Calculated properties

| Formula | Symmetry | Functional | Result | experiment |
|---|---|---|---|---|
| BrF2NbO | No. 8 | r2SCAN+rVV10 | E_exfol 11.4 meV/Å²; EA of the isolated monolayer 5.85 eV | - |
| Fe2LiO4Zn | No. 119 | r²SCAN | net spin moment 0.0 μ_B/atom | - |
| Br6OsRe | No. 162 | r²SCAN | maximum local moment m_max 1.64 Bohr magnetons; saturation magnetic polarisation J_s 0.00 T; energy of the lowest non-ferromagnetic order relative to the ferromagnetic state -59 meV per magnetic atom | - |
| LaMn2NiO6 | No. 71 | r²SCAN | volume 11 Å³/atom | - |
| Na3PSe4 | P-421c | G0W0@r2SCAN | theoretical difference between the direct and fundamental G0W0 band gaps without excitonic effects 0.00 eV | - |
| NbS | No. 187 | GGA-PBE | D_calc 6.62 g/cm^3; decomposition energy (negative if stable) 75 meV per atom; cohesive energy per atom 5.96 eV/atom; density of states at the Fermi level 0.66 per eV per atom | - |
| PtRh2O4 | P21/c | r²SCAN | net spin moment 0.0 μ_B/atom | - |
| LuAcS3 | Cmcm | HSE | theoretical E_g (direct) 2.26 eV | - |
| Cs2Te3 | No. 36 | r²SCAN | volume 47 Å³/atom | - |
| AlB6Lu2 | No. 51 | GGA-PBE | D_calc 7.95 g/cm^3; decomposition energy (negative if stable) -1 meV per atom; cohesive energy per atom 6.02 eV/atom; density of states at the Fermi level 0.17 per eV per atom | - |
| GeAsSe | Pnna | r2SCAN+rVV10 | net spin moment 0.0 μ_B/atom | - |
| Br7FeTe | No. 1 | r2SCAN+rVV10 | maximum local moment m_max 3.73 Bohr magnetons; saturation magnetic polarisation J_s 0.00 T; energy of the lowest non-ferromagnetic order relative to the ferromagnetic state -6 meV per magnetic atom | - |
| Li2Pt3O7 | C2/m | r²SCAN | formation enthalpy -1.0 eV/atom | - |
| Cs2O5Zr2 | No. 187 | r²SCAN | volume 21 Å³/atom | - |
| Ni5Be4B | C2/m | r²SCAN | D_calc 6.67 g/cm^3; decomposition energy (negative if stable) 36 meV per atom; cohesive energy per atom 4.85 eV/atom; density of states at the Fermi level 0.45 per eV per atom | - |
| Cl3KMn | No. 127 | r²SCAN | D_calc 2.71 g/cm^3; decomposition energy (negative if stable) -10 meV per atom; cohesive energy per atom 3.49 eV/atom | Cl3KMn (tetragonal perovskite): density 2.67 g/cm³ (flotation in toluene) |